First-principles data

When interstitial Ta in wurtzite GaN (space group P63mc) (charge +3, no free-carrier scattering, 1e20 defects/cm³, averaged over directions) is calculated with HSE06 (partly with r2SCAN force constants) + T-matrix and Boltzmann transport (remark: the same calculation in r2SCAN missed its lab check on dopants that give free carriers; the defect's scattering is probably a little low; rough, as a distortion around the defect is nearly unstable), the lattice thermal conductivity at 200 K is 50.6 W/(m K), the lattice thermal conductivity at 400 K is 38.7 W/(m K) and the lattice thermal conductivity at 600 K is 32.4 W/(m K).
We ran PBEsol (partly with r2SCAN force constants) + T-matrix and Boltzmann transport on V on C's site in 3C-SiC (space group F-43m) (charge +1, 2 unpaired electrons, V relaxed off the site, like an interstitial beside a vacancy, no free-carrier scattering, 1e20 defects/cm³) (remark: the same calculation in r2SCAN missed its lab check on dopants that give free carriers; the defect's scattering is probably a little low; leaves out scattering by the defect's spin or reorientation; may not be converged in the phonon mesh; sensitive to a small gap between the defect's levels) and found that its lattice thermal conductivity at 200 K is 189 W/(m K), its lattice thermal conductivity at 400 K is 120 W/(m K) and its lattice thermal conductivity at 600 K is 91.5 W/(m K).
When Bi replacing Mg (Bi_Mg) in rock-salt MgO (q = +3, defect density 1×10²⁰ cm⁻³, without phonon-carrier scattering) is calculated with r2SCAN + T-matrix and Boltzmann transport (remark: this method missed its lab check on dopants that give free carriers; the defect's scattering is probably a little low), the lattice thermal conductivity at 200 K is 42.2 W/(m K), the lattice thermal conductivity at 400 K is 25.9 W/(m K) and the lattice thermal conductivity at 600 K is 18.2 W/(m K).
We ran PBEsol (partly with r2SCAN force constants) + T-matrix and Boltzmann transport on O replacing Ge (O_Ge) in zinc-blende GeSi (ordered supercell, q = -1, 1 unpaired electron, off-site O (interstitial–vacancy-like), no phonon–carrier scattering, 1×10²⁰ cm⁻³) (remark: the same calculation in r2SCAN missed its lab check on dopants that give free carriers; leaves out scattering by the defect's spin or reorientation; from a small supercell, whose images affect the defect strongly; the real, disordered material conducts heat much less well; rough, as an atom is too loosely held to be harmonic; the force constants are rough) and found that its lattice thermal conductivity at 200 K is 36.1 W/(m K), its lattice thermal conductivity at 400 K is 22.2 W/(m K) and its lattice thermal conductivity at 600 K is 17.1 W/(m K).
We ran HSE06 (partly with r2SCAN force constants) + T-matrix and Boltzmann transport on an interstitial P atom (P_i) in alpha-Al2O3 (q = -1, defect density 1×10²⁰ cm⁻³, without phonon-carrier scattering, orientational average) (remark: the same calculation in r2SCAN missed its lab check on dopants that give free carriers; the defect's scattering is probably a little low) and found that its lattice thermal conductivity at 200 K is 35.3 W/(m K), its lattice thermal conductivity at 400 K is 18.1 W/(m K) and its lattice thermal conductivity at 600 K is 13.0 W/(m K).
We ran PBEsol (partly with r2SCAN force constants) + T-matrix and Boltzmann transport on Be on Ga's site in β-Ga2O3 (space group C2/m) (tetrahedral Ga site, charge +1, no free-carrier scattering, 1e20 defects/cm³, averaged over directions) (remark: the same calculation in r2SCAN missed its lab check on dopants that give free carriers; the defect's scattering is probably a little low) and found that its lattice thermal conductivity at 200 K is 19.1 W/(m K), its lattice thermal conductivity at 400 K is 9.97 W/(m K) and its lattice thermal conductivity at 600 K is 6.88 W/(m K).
When C replacing O (C_O) in rutile SnO2 (space group P42/mnm, #136) (charge state -1, 1 unpaired electron, free-carrier scattering neglected, defect concentration 1×10²⁰ cm⁻³, directionally averaged) is calculated with HSE06 (partly with r2SCAN force constants) + T-matrix and Boltzmann transport (remark: the same calculation in r2SCAN missed its lab check on dopants that give free carriers; the defect's scattering is probably a little low; leaves out scattering by the defect's spin or reorientation), the lattice thermal conductivity at 200 K is 70.0 W/(m K), the lattice thermal conductivity at 400 K is 31.3 W/(m K) and the lattice thermal conductivity at 600 K is 20.1 W/(m K).
We ran r2SCAN + T-matrix and Boltzmann transport on Na replacing B (Na_B) in c-BAs (1E20 defects/cm3 of charge -2, Na shifted off its lattice site (interstitial-like, adjacent vacancy), phonon scattering by carriers not included) (remark: this method missed its lab check on dopants that give free carriers) and found that its lattice thermal conductivity at 200 K is 131 W/(m K), its lattice thermal conductivity at 400 K is 80.1 W/(m K) and its lattice thermal conductivity at 600 K is 63.6 W/(m K).
When B replacing In (B_In) in c-In2O3 (C2-symmetry In site, charge +3, N↑ − N↓ = 1, off-centre B, free carriers not scattering phonons, 1e20 cm⁻³ defects) is calculated with PBEsol (partly with r2SCAN force constants) + T-matrix and Boltzmann transport (remark: the same calculation in r2SCAN missed its lab check on dopants that give free carriers; the defect's scattering is probably a little low; leaves out scattering by the defect's spin or reorientation; rough, as an atom is too loosely held to be harmonic), the lattice thermal conductivity at 200 K is 12.4 W/(m K), the lattice thermal conductivity at 400 K is 6.79 W/(m K) and the lattice thermal conductivity at 600 K is 4.94 W/(m K).